## the gas-phase dissociative electron attachment e⁻ + ReO2 → ReO⁻ + O
B2GP-PLYP-D3(BJ)//ωB97X-D3(BJ) results
remark: not checked against measurements
thermochemical threshold at 0 K: 5.42 eV

## the gas-phase ion-pair formation e⁻ + Mo(NtBu)2Me2 → Mo(NtBu)2Me⁺ + CH3⁻ + e⁻
r2SCAN-D4//ωB97X-D3(BJ) results
remark: not checked against measurements
thermochemical threshold at 0 K: 9.35 eV

## gas-phase ion-pair formation e⁻ + Se(SiMe3)Cl → SeCl⁻ + SiMe3⁺ + e⁻
ωB97M-V//ωB97X-D3(BJ) results
remark: not checked against measurements
thermochemical threshold at 0 K: 7.07 eV

## Br⁻ production by DEA to gas-phase CuClBr with CuCl as the neutral fragment
PBE0-D3(BJ)//ωB97X-D3(BJ) results
remark: not checked against measurements; the double hybrid and the other functionals disagree
thermochemical threshold at 0 K: -0.93 eV

## gas-phase ion-pair formation e⁻ + CF3CF=CH2 → CF3CFCH⁺ (rearranged) + H⁻ + e⁻, parent molecule: 2,3,3,3-tetrafluoropropene
B2GP-PLYP-D3(BJ)//ωB97X-D3(BJ) results
remark: not checked against measurements
thermochemical threshold at 0 K: 12.14 eV

## OH(g) + e⁻ → O(g) + H⁻(g)
ωB97M-V//ωB97X-D3(BJ) results
remark: not checked against measurements
thermochemical threshold at 0 K: 3.62 eV

## the gas-phase ion-pair formation e⁻ + NbF5(NH3) → NbF4(NH3)⁺ + F⁻ + e⁻
B2GP-PLYP-D3(BJ)//ωB97X-D3(BJ) results
remark: not checked against measurements
thermochemical threshold at 0 K: 9.23 eV

## gas-phase electron-impact dissociative ionization MoO<sub>2</sub>Cl(OH) + e⁻ → Cl⁺ + MoO<sub>2</sub>(OH) + 2e⁻
B2GP-PLYP-D3(BJ)//ωB97X-D3(BJ) results
remark: not checked against measurements
thermochemical threshold at 0 K: 17.29 eV

## gas-phase ion-pair formation e⁻ + Zn(OSiMe3)2 → Zn(OSiMe3)⁺ (rearranged) + OSiMe3⁻ + e⁻
ωB97M-V//ωB97X-D3(BJ) results
remark: not checked against measurements
thermochemical threshold at 0 K: 7.54 eV

## gas-phase dissociative electron attachment e⁻ + SiMe2(NMe2)2 → SiMe(NMe2)2 + CH3⁻
r2SCAN-D4//ωB97X-D3(BJ) results
remark: not checked against measurements
thermochemical threshold at 0 K: 3.70 eV

## gas-phase dissociative ionization e⁻ + nacnac → CH3NC(CH3)CHCCH3⁺ (rearranged) + NMe + 2 e⁻, parent molecule: the neutral radical of the N,N'-dimethyl-2,4-pentanediiminato ligand
B2GP-PLYP-D3(BJ)//ωB97X-D3(BJ) results
remark: not checked against measurements; spin-contaminated
thermochemical threshold at 0 K: 9.01 eV

## ion-pair dissociation of gaseous CuCl into Cu⁺ and Cl⁻ by electron impact
r2SCAN-D4//ωB97X-D3(BJ) results
remark: not checked against measurements
thermochemical threshold at 0 K: 8.47 eV

## O⁻ production by DEA to gas-phase AlOF<sub>2</sub> with AlF<sub>2</sub> as the neutral fragment
ωB97M-V//ωB97X-D3(BJ) results
remark: not checked against measurements
thermochemical threshold at 0 K: 3.17 eV

## gas-phase dissociative electron attachment e⁻ + ZnEtBr → ZnEt⁻ + Br
B2GP-PLYP-D3(BJ)//ωB97X-D3(BJ) results
remark: not checked against measurements
thermochemical threshold at 0 K: 3.32 eV

## gas-phase ion-pair formation e⁻ + GeCl4(py) → GeCl3(py)⁺ + Cl⁻ + e⁻, py: pyridine
B2GP-PLYP-D3(BJ)//ωB97X-D3(BJ) results
remark: not checked against measurements
thermochemical threshold at 0 K: 5.51 eV

## gas-phase ion-pair formation e⁻ + Ni(CO)3(NCMe) → Ni(CO)2(NCMe)⁻ + CO⁺ + e⁻, NCMe: acetonitrile
ωB97M-V//ωB97X-D3(BJ) results
remark: not checked against measurements
thermochemical threshold at 0 K: 15.04 eV